Simulation summary

Formula; Case; Functional; Remark; Result
bond-breaking attack of two HF on the Si–Si bond of the Si model cluster SiH2(SiH3)-SiH3 in water; 1 M pre-complexed etchant, +3 explicit H2O, direct reaction, no adduct formed; ωB97M-V/C-PCM//B3LYP-D4; this method missed its lab check; "Gibbs energy barrier at 25 °C (largest rise from the reactants or any minimum reached first) 133.9 kJ/mol; log10 of the Eyring rate per bond in s⁻¹ (25 °C, 1 mol/L of preassociated etchant) -10.7"
[VCl2(H2O)4] dissolved in water; octahedral structure, 2S + 1 = 4; ωB97M-V/SMD//B3LYP-D4 with no outer waters; -; "intrinsic atomic orbital charge on V 1.04 e; mean intrinsic atomic orbital charge per Cl ligand -0.76 e; mean intrinsic atomic orbital charge per water ligand 0.12 e; intrinsic atomic orbital charge on the most positive H 0.428 e; spin population on V 2.94"
6-atom Pd cluster on CH3-covered Si(111) with full coverage of one CH3 on each top-layer Si atom; lowest-energy structure found, unreacted with the surface; r2SCAN+rVV10; "this method missed its lab check; may include a change of the surface itself; an atom lies within the surface; rests on an intact structure that is metastable against reacting with the surface; this method wrongly makes the bulk metal magnetic"; energy per atom relative to the bulk metal 1.92 eV
BuSH adsorbed on bare Ir(111); not dissociated, surface concentration 0.98E14 cm-2; rev-vdW-DF2; the same calculation in r2SCAN+rVV10 missed its lab check; adsorption energy (negative if bound) -1.69 eV
bare Mo(110) slab; "surface Mo atom (bonded to 2 H and 10 Mo, and to Si of the adsorbate; 0.1 Å above the adsorbate-free surface's top heavy atom; one of 2 alike) beside reacted SiH4 (split into SiH (on Mo) and 3 × H (on Mo)), adsorbate coverage of 0.89 per nm²"; r2SCAN on r2SCAN+rVV10 geometries; other products may be lower; "Bader charge of Mo (ground state) 0.24 e; Bader charge of Mo (with the core hole, counting its charge) -0.24 e; range of the initial-state Mo 3d5/2 shifts over the like atoms (highest less lowest) 0.18 eV"
gaseous GaHCl2⁻; doublet, anion of: dichlorohydridogallium; ωB97X-D3(BJ); -; "Hirshfeld charge on the Ga atom 0.02 e; Hirshfeld charge on the H atom -0.19 e; Hirshfeld charge on each Cl atom -0.42 e; Hirshfeld spin population on the Ga atom 0.73; Hirshfeld spin population on the H atom 0.11; Hirshfeld spin population on each Cl atom 0.08"
OH-terminated amorphous Al2O3 (7.2 OH nm⁻²); reaction O-H* + HfCl4 → O-HfCl3* + HCl, surface cell area 1.11 nm², p = 10 Pa; transition-state theory on HSE06-D3(BJ)//r2SCAN+rVV10; "r2SCAN+rVV10 missed its lab check on sticking probabilities; includes a surface proton's move; one patch of a glass that a learned potential made; other bonds change too; the saddle may be that of another motion; the slab has a lower form"; "Arrhenius activation energy of the reaction from the adsorbed state (250 °C) 0.81 eV; log10 of the rate constant of the reaction from the adsorbed state in s⁻¹ (250 °C) 6.5"
scission of surface-bound Ti(HI)NI into surface-bound TiNI and HI on the N/Ti termination of TiN(100); -; r2SCAN+rVV10//rev-vdW-DF2; the same calculation in rev-vdW-DF2 missed its lab check; activation barrier from the adsorbed reactant 0.36 eV
otherwise hydrogen-covered 4H-SiC(000-1); "reaction BH2* → BH* + H* (decomposition of an adsorbed fragment; the group's H moves to a surface C atom that is two bonds from its site) at two neighbouring top atoms (C-BH2 and bare C), 0.98 nm² simulation cell"; r2SCAN+rVV10; this method missed its lab check on barriers; "activation barrier 1.12 eV; reverse barrier 1.15 eV"
an isolated pair of neutral Cr and Ta atoms; lowest electronic state found, classical scattering by the repulsive part of the potential, Ta striking Cr at rest, by laboratory energy; scalar-relativistic r2SCAN; not checked against measurements; "nuclear stopping cross section (at 448 eV) 589 eV Å²; nuclear stopping cross section (at 1344 eV) 1180 eV Å²; nuclear stopping cross section (at 4480 eV) 2320 eV Å²; nuclear stopping cross section (at 13440 eV) 3810 eV Å²"
aluminum nitride; H(N), N_defect = 1e20 cm^-3, charge state +2, free-carrier scattering omitted; PBEsol (partly with r2SCAN force constants) + T-matrix and Boltzmann transport; "the same calculation in r2SCAN missed its lab check on dopants that give free carriers; the defect's scattering is probably a little low"; "mean phonon-defect scattering rate (2 THz) 0.63 ns⁻¹; mean phonon-defect scattering rate (3 THz) 5.5 ns⁻¹; mean phonon-defect scattering rate (4 THz) 120 ns⁻¹; mean phonon-defect scattering rate (6 THz) 150 ns⁻¹; mean phonon-defect scattering rate (8 THz) 130 ns⁻¹; mean phonon-defect scattering rate (12 THz) 100 ns⁻¹"
gas-phase dissociative ionization e⁻ + PMe2(SMe) → PMe2 + SMe⁺ + 2 e⁻; -; PBE0-D3(BJ)//ωB97X-D3(BJ); not checked against measurements; thermochemical threshold energy at 0 K 11.92 eV